Calculated properties

[r2SCAN meta-GGA] RhSrZn [P-6m2]: resistivity times mean free path, ρλ (in the basal plane) = 13.92 10⁻¹⁶ Ω m², resistivity times mean free path, ρλ (along c) = 37.60 10⁻¹⁶ Ω m²
[DFT (PBEsol)] MgMoTi₂ [P4/mmm]: resistivity times mean free path, ρλ (in the basal plane) = 11.84 10⁻¹⁶ Ω m², resistivity times mean free path, ρλ (along c) = 15.44 10⁻¹⁶ Ω m², Poisson's ratio (Hill average) = 0.337, longitudinal speed of sound in a polycrystal = 5.253 km/s, transverse speed of sound in a polycrystal = 2.606 km/s, elastic Debye temperature = 336.8 K
[DFT (PBEsol)] GaIr₃Lu₂ [R-3m]: resistivity times mean free path, ρλ (in the basal plane) = 17.65 10⁻¹⁶ Ω m², resistivity times mean free path, ρλ (along c) = 8.755 10⁻¹⁶ Ω m², Poisson's ratio (Hill average) = 0.322, longitudinal speed of sound in a polycrystal = 4.245 km/s, transverse speed of sound in a polycrystal = 2.177 km/s, elastic Debye temperature = 282.4 K
[DFT (PBEsol)] InIrRhTi [I-4m2]: resistivity times mean free path, ρλ (in the basal plane) = 69.30 10⁻¹⁶ Ω m², resistivity times mean free path, ρλ (along c) = 5.841 10⁻¹⁶ Ω m², Poisson's ratio (Hill average) = 0.315, longitudinal speed of sound in a polycrystal = 5.220 km/s, transverse speed of sound in a polycrystal = 2.712 km/s, elastic Debye temperature = 363.7 K